* SrNbP2O8 in C2/m: r²SCAN average distance from the Nb site to its 6 nearest neighbors 2.042 angstrom
* W2NbC2Si in Cm: PBEsol average distance from the Nb site to its 6 nearest neighbors 2.381 angstrom
* NbWCN in Pm: PBEsol average distance from the Nb site to its 6 nearest neighbors 2.229 angstrom